Simulation summary

Within LAK on r²SCAN geometries, an H atom (neighbours Ga at 1.61 Å (which has 3 O), In at 2.07 Å (5 O); nearest O at 2.57 and 2.65 Å) at an O vacancy holding one H (charge 0; as H on metal; the missing O was bonded to 1 In and 2 Ga; nearest metals Ga at 1.8 Å, In at 2.1 Å, Ga at 2.8 Å, In at 3.5 Å and Ga at 3.7 Å) in amorphous indium gallium oxide with an atomic In:Ga ratio of 1:1 (remark: not checked against measurements; a learned potential made the glass; it may ionize in a larger cell; this form is never the stable one in HSE06) is found to have a ¹H Fermi contact hyperfine coupling of 23.2 MHz, a ¹H hyperfine coupling tensor principal component (smallest in magnitude) of 19.6 MHz, a principal ¹H hyperfine coupling constant of intermediate magnitude of 21.0 MHz and a principal value of A(¹H) with the largest magnitude of 29.1 MHz.